Computed values

Calculations on GaMg2Zr (I4/mmm) with r2SCAN (remark: without LO-TO splitting) yield a top zone-centre optical mode of 314 cm-1.
With HSE06, we obtain for WAs2 (P6422) (remark: without LO-TO splitting) a top zone-centre optical mode of 251 cm-1.
With HSE06, we obtain for Hf2Cr3Mn (R-3m) (+3.6% uniaxial strain along [11-20], other dimensions held) (remark: without LO-TO splitting) a top zone-centre optical mode of 323 cm-1.
Calculations on HgZn2LaSi (I4mm) with r2SCAN (remark: without LO-TO splitting) yield a top zone-centre optical mode of 284 cm-1.
Calculations on IrSbP (P21/c) (-3% isotropic strain within the (001) plane) with r2SCAN (remark: without LO-TO splitting) yield a top zone-centre optical mode of 492 cm-1.
With r2SCAN, we obtain for AlPO4 (P21) (-2.4% isotropic strain within the (001) plane) (remark: without LO-TO splitting) a top zone-centre optical mode of 1265 cm-1.
With SevenNet-0 (machine-learned potential), we obtain for AlIn2GaN4 (Cmmm) (lattice parameters set to ScIn2AlN4 values) (remark: without LO-TO splitting) a top zone-centre optical mode of 614 cm-1.
With PET-OMat-S (machine-learned potential), we obtain for LaSH (P-6m2) (remark: without LO-TO splitting) a top zone-centre optical mode of 1103 cm-1.
Calculations on SnSc2P (R-3m) with SevenNet-0 (machine-learned potential) (remark: without LO-TO splitting) yield a top zone-centre optical mode of 300 cm-1.
Calculations on Ti2Ir2BiSb (P-4m2) (on the lattice of Hf2Ir2BiSb) with optB88-vdW (remark: without LO-TO splitting) yield a top zone-centre optical mode of 222 cm-1.
Calculations on NiPtTi2Si2 (Pmn21) with PBEsol (remark: without LO-TO splitting) yield a top zone-centre optical mode of 448 cm-1.
With SevenNet-l3i5 (machine-learned potential), we obtain for HfCdAs2 (R-3m) (lattice parameters set to MgHfAs2 values) (remark: without LO-TO splitting) a top zone-centre optical mode of 210 cm-1.
With PBEsol, we obtain for Zr3Ga (Pmmn) (remark: without LO-TO splitting) a top zone-centre optical mode of 209 cm-1.
Calculations on CoPdHfSi2 (I-4m2) with PBEsol (remark: without LO-TO splitting) yield a top zone-centre optical mode of 550 cm-1.
With r2SCAN, we obtain for Ga5AsSb4 (R3m) (remark: without LO-TO splitting) a top zone-centre optical mode of 251 cm-1.
Calculations on ZrHfS3Te (P3m1) (-0.75% isotropic strain within the (0001) plane) with r²SCAN+D3(BJ) (remark: without LO-TO splitting) yield a top zone-centre optical mode of 340 cm-1.
Calculations on CuAl2-type CuIn2 with r2SCAN (remark: without LO-TO splitting) yield a top zone-centre optical mode of 166 cm-1.
With r2SCAN, we obtain for Sc4La4SeS (C2/m) (remark: without LO-TO splitting) a top zone-centre optical mode of 352 cm-1.
Calculations on Ru2C (Pnnm) (lattice parameters set to Co2C values) with r2SCAN (remark: without LO-TO splitting) yield a top zone-centre optical mode of 958 cm-1.
With r2SCAN, we obtain for K2CaIBr3 (Cm) (+1% uniaxial strain along [010]) (remark: without LO-TO splitting) a top zone-centre optical mode of 199 cm-1.
Calculations on Au3InBi2 (I4/mmm) with r2SCAN (remark: without LO-TO splitting) yield a top zone-centre optical mode of 118 cm-1.
With SevenNet-l3i5 (machine-learned potential), we obtain for Al3GaSbAs3 (R3m) (remark: without LO-TO splitting) a top zone-centre optical mode of 344 cm-1.
Calculations on SrGeF6 (R-3m) with HSE06 (remark: without LO-TO splitting) yield a top zone-centre optical mode of 642 cm-1.
With PET-OMAD-S (machine-learned potential), we obtain for LuScN2 (Cmmm) (remark: without LO-TO splitting) a top zone-centre optical mode of 531 cm-1.